At the WC level, Ge$_{2}$CuS$_{3}$ in P$\bar{3}$m1 shows an average volume per atom of 16.8 Å³/atom.

According to vdW-DF3-opt2, CsPb2F5 in I4/mmm has an average volume per atom of 19.3 Å³/atom.